Simulation summary

We ran HSE06 on Be<sub>9</sub>Sb<sub>2</sub>SiTe<sub>8</sub> (space group #25) and found that its computed min. direct gap is 1.48 eV.
We ran r²SCAN on RbFe<sub>3</sub>Te<sub>3</sub> (space group #11) and found that its maximum on-site magnetic moment is 2.91 μ_B and its μ_0M_s is 0.48 T.
When ZnAlAsSe (space group #25) (temperature: 300) is calculated with Boltzmann equation in PET-MAD, on a structure that the potential relaxed and DFT didn't, the proportion of lattice thermal conductivity due to interband phonon tunnelling at 300 K (Boltzmann transport, machine-learned interatomic potential) is 0.22 %, the 4ph share of the total scattering rate of heat-carrying phonons at 300 K (phonon BTE with an ML potential) is 10.5 %, the κ-weighted median phonon MFP (MLIP, BTE, 300 K) is 205.0 nm, the lattice thermal conductivity κ<sub>a</sub> at 300 K (Boltzmann transport, ML potential) is 17.84 W m-1 K-1, the κ<sub>L</sub> along b at 300 K (BTE, MLIP) is 21.11 W m-1 K-1 and the lattice thermal conductivity along the c axis at 300 K (BTE, MLIP) is 14.19 W m-1 K-1.
We ran r2SCAN+rVV10 on Ba(IO<sub>3</sub>)<sub>2</sub> (space group #15) and found that its pressure coefficient of the mean refractive index is 38.50 10⁻³ per GPa, its max. stress optical coefficient (SOC) is 46.5 per TPa, its maximum M<sub>2</sub> (longitudinal acoustic mode) is 65.14 10⁻¹⁵ s³/kg and its Brillouin figure (n⁷p²/ρv)_max is 704 10⁻⁹ m² s/kg.
When the (112) Pd<sub>5</sub>GeSb surface (space group #123) is calculated with r2SCAN+rVV10, the surface energy per unit area is 1.47 J/m^2.
We ran r²SCAN on the (221) Nb<sub>6</sub>IrSi surface (space group #200) and found that its work function φ is 3.88 eV.
We ran r2SCAN+DMFT at 600 K with no U on the anions on NbV<sub>3</sub>O<sub>6</sub> (space group #146) (double counting: following, bands: r2scan, kelvin: 600, wavelength: 633) and found that its reflectivity at 633 nm (DMFT) is 23 %, its absorption coefficient at a wavelength of 633 nm from dynamical mean-field theory is 15.2 per μm, its DMFT absorption onset (α = 5 μm⁻¹) in the insulating state is 1.1 eV and its DMFT-calculated solar absorptivity of the insulator at a film thickness of 200 nm is 81 %.
When Sc3GeB (space group Pm-3m) is calculated with r²SCAN, the net spin moment is 0.00 μB per atom.
When SrCu<sub>3</sub>Ge<sub>4</sub>O<sub>12</sub> (space group #204) (temperature: 300) is calculated with Boltzmann equation in PET-OMat, on a structure that the potential relaxed and DFT didn't, the mean frequency-normalised phonon linewidth at 300 K from MLIP-based Boltzmann transport is 1.50 % and the 4ph share of the total scattering rate of heat-carrying phonons at 300 K (phonon BTE with an ML potential) is 2.8 %.
We ran r²SCAN on HgTiO<sub>3</sub> (space group #161) and found that its theoretical density is 8.54 g/cc, its E<sub>compound</sub> − E<sub>competing</sub> phases is 71 meV/atom and its crystal binding energy relative to isolated atoms is 4.82 eV atom⁻¹.
When the (110) Cs<sub>2</sub>Se<sub>2</sub>S surface (space group #31) is calculated with r²SCAN, the ionization potential (IP) is 3.78 eV.
We ran r2SCAN+rVV10 on ScGeSe3 (space group R-3) and found that its volume is 24.8 Å³/atom.
We ran anisotropic Eliashberg theory in r2SCAN on Mo4TcSiB2 (space group I4/mcm) (spin-orbit: if heavy) and found that its superconducting transition temperature from anisotropic Eliashberg theory in r2SCAN, including any correction for spin-orbit coupling is 15.6 K.
When the (102) HgGaAlSiAs<sub>4</sub> surface (space group #82) is calculated with r²SCAN, the surface energy per unit area is 0.62 J/m^2.
When Ti2OH (space group R-3m) is calculated with a learned potential, quasi-harmonic to first order, on a structure that the potential relaxed and DFT didn't, the average linear thermal expansion coefficient at 300 K (machine-learning potential) is 8.9 ppm/K, the average linear CTE (300–1000 K, MLIP) is 11.9 ppm/K, the average Grüneisen parameter at 300 K from a machine-learning potential is 1.68, the MLIP-predicted isochoric thermal pressure coefficient at 300 K is 5.04 MPa/K, the axial thermal expansivity along a at T = 300 K using a machine-learned force field is 11.3 ppm/K and the linear thermal expansion coefficient along the b axis at 300 K from a machine-learned potential is 11.3 ppm/K.
When Li<sub>2</sub>Mg<sub>3</sub>SnS<sub>6</sub> (space group #12) is calculated with r²SCAN, the volume is 17.9 Å³/atom.